Formula & Theory & Remark & Adsorption Gibbs free energy ΔG_ads(T, p) at T = 200 °C and p = 10 Pa, harmonic approximation [eV] & Adsorption Gibbs free energy ΔG_ads(T, p) at T = 300 °C and p = 10 Pa, harmonic approximation [eV] & Adsorption Gibbs free energy ΔG_ads(T, p) at T = 400 °C and p = 10 Pa, harmonic approximation [eV] \\
\hline
SiFI3 adsorbed on Si-terminated hexagonal MoSi2(10-11) & optB88-vdW//rev-vdW-DF2 & the same calculation in rev-vdW-DF2 missed its lab check on binding energies & 0.54 & 0.80 & 1.07 \\
SiF2 on the (110) surface of molybdenum & rev-vdW-DF2 & this method missed its lab check on binding energies & -1.14 & -0.90 & -0.65 \\
SiH4 on the (10-11) surface of ruthenium & rev-vdW-DF2 & this method missed its lab check on binding energies; some starts fell apart, so it may be short-lived & -1.25 & -1.04 & -0.83 \\